| formula | functional | formation energy from the elements [eV per atom] |
|---|---|---|
| chalcopyrite AgAlSe2 | OFR2 | -0.64 |